Simulation summary

Compound  Symmetry  System  measured  Functional  Work function [eV]
Zr2Ti4MoN7  No. 12  (100) facet, 9.6 Å film  -  AM05  2.6
cubic zirconium trialuminide  -  (111) facet, 11.8 Å film  ZrAl3 (phase not stated): work function = 3.31 eV (1400 K, approximate)  r²SCAN  4.5
Y5CS5  C2/m  (010) surface, 8.1 Å film  -  r²SCAN  2.9
AlB2-type scandium diboride  -  (10-11) facet, 17.1 Å film  ScB2 (P6/mmm): work function = 2.9 eV (Richardson constant 4.6 A/cm2K2)  PBEsol  3.8
Y2ZnAl  No. 123  (110) facet, 5.0 Å film  -  N12  3.1
TaPtZn2  No. 99  (110) facet, 6.0 Å film  -  vdW-DF3-opt1  4.7
CoNiSi2  No. 4  (100) facet, 8.8 Å film  -  LDA  5.1
Rb4Hg2O  No. 12  (010) facet, 6.3 Å film  -  HSE06  2.0